DFT results

| Formula | Symmetry | Functional | Refractive index | Optical anisotropy Δn |
|---|---|---|---|---|
| K₃NaAu₂As₂ | P2₁/m, monoclinic | r2SCAN, of the electrons alone, at long wavelengths | 2.752 | 1.015 |
| K₂BeB₂O₅ | C2, monoclinic | r2SCAN, of the electrons alone, at long wavelengths | 1.525 | 0.098 |